- CaZrS3 in Pnma, Se substituting for S (next to 2 Zr), 1 in 24: r2SCAN (remark: doubtful: it includes the strain energy of another functional's geometry) ΔE_sub 0.48 eV
- orthorhombic pentatantalum trisilicide in #69, Ge incorporated on the Si sublattice (9-fold site), 1 in 12: PET-MAD-S 1.6 (machine-learned potential) ΔE_sub 0.77 eV
- cubic Ga4AsN3 in #215, Pb incorporated on the Ga sublattice, 1 in 16: PW91 (remark: doubtful: it includes the strain energy of another functional's geometry) ΔE_sub 2.24 eV
- monoclinic Al3InGa2P3As3 in #8, Si incorporated on the P sublattice (site 1 of 2), 1 in 9: PBE (remark: doubtful: it includes the strain energy of another functional's geometry) ΔE_sub 1.93 eV